Compound	Case	Method	Remark	Result
AlHI adsorbed on Mo(110)	-	r2SCAN+rVV10//rev-vdW-DF2	the same calculation in rev-vdW-DF2 missed its lab check; an adsorbate has partly split; some starts fell apart, so it may be short-lived	E_f relative to Al(s) and HI(g) -3.33 eV
molecule of N2 occupying an interstice of a low-density amorphous InGaZnO4 network (mass density 5.53 g/cm³)	cavity-adjacent position occupied in the 0 charge state by molecular N2, both N atoms uncoordinated by metal, ε_F at the CBM, chemical potential taken from N2 gas	DFT (r2SCAN)	a learned potential made the glass; not checked against measurements; without dispersion; one site in one model	defect formation energy E^f[X^q] for q = 0 0.47 eV
CHCHCCHCHC adsorbed on Ru(10-11)	-	RPBE//rev-vdW-DF2	the same calculation in rev-vdW-DF2 missed its lab check	formation energy referenced to gas-phase CH4 and H2 6.48 eV